monoclinic Sc4Ir2Zn in C2/m / r2SCAN-L / density of electronic states g(E) within roughly 0.4 eV on either side of the Fermi level: 0.687 states/eV per atom
orthorhombic NbW3Se8 in Imm2, Sb substitutional on W (site 1 of 2), 1 of 6 replaced / HSE06 / density of electronic states g(E) within roughly 0.4 eV on either side of the Fermi level: 0.135 states/eV per atom
hcp Ru in P63/mmc, Y substituting for Ru, 1 in 36 / r²SCAN / density of electronic states g(E) within roughly 0.4 eV on either side of the Fermi level: 0.834 states/eV per atom
Ca2Ag4ZnAl3 in P-4m2 / HSE12s / density of electronic states g(E) within roughly 0.4 eV on either side of the Fermi level: 0.443 states/eV per atom
Hf3Rh2PdGaAl2 in Cm / GGA-PBEsol / density of electronic states g(E) within roughly 0.4 eV on either side of the Fermi level: 0.471 states/eV per atom
IrSn in P-3m1, Ru substituting for Ir, 1 in 18 / r²SCAN / density of electronic states g(E) within roughly 0.4 eV on either side of the Fermi level: 0.413 states/eV per atom
CrB-type zirconium monosilicide, Ga substitutional on Si, 1 of 12 replaced / GGA-PBEsol / density of electronic states g(E) within roughly 0.4 eV on either side of the Fermi level: 0.317 states/eV per atom
cubic HfTiMoNi in F-43m, neutral vacant Mo site, 32-atom supercell / GGA-PBEsol / density of electronic states g(E) within roughly 0.4 eV on either side of the Fermi level: 0.729 states/eV per atom
tetragonal BaAgIn6 in P4/mmm, Pd substitutional on Ag, 1 of 4 replaced / HSE06 / density of electronic states g(E) within roughly 0.4 eV on either side of the Fermi level: 0.299 states/eV per atom
monoclinic BaInGa2Ge in C2, Si substitutional on Ge, 1 of 5 replaced / SG4 / density of electronic states g(E) within roughly 0.4 eV on either side of the Fermi level: 0.372 states/eV per atom
tetragonal TaPd in P4/nmm, Lu substitutional on Pd, 1 of 16 replaced / optB88-vdW / density of electronic states g(E) within roughly 0.4 eV on either side of the Fermi level: 0.727 states/eV per atom
trigonal Zr3TiSb2As2 in P3m1, neutral Ti-on-Sb antisite (next to 3 Ti and 3 Zr), 32-atom supercell / AM05 / density of electronic states g(E) within roughly 0.4 eV on either side of the Fermi level: 0.620 states/eV per atom
tetragonal NbMo3 in P4/mmm, Sn substitutional on Nb, 1 of 8 replaced / r²SCAN / density of electronic states g(E) within roughly 0.4 eV on either side of the Fermi level: 0.589 states/eV per atom
Sc4SnS3 in Cmmm / r2SCAN+SOC / density of electronic states g(E) within roughly 0.4 eV on either side of the Fermi level: 0.440 states/eV per atom
RuAsO4 in I41md, H substituting for O (next to 2 As and 1 Ru), 1 in 16 / AM05 / density of electronic states g(E) within roughly 0.4 eV on either side of the Fermi level: 0.405 states/eV per atom
BaAg2BSe4 in I-42m, neutral B vacancy, 32-atom cell / TASK / density of electronic states g(E) within roughly 0.4 eV on either side of the Fermi level: 0.395 states/eV per atom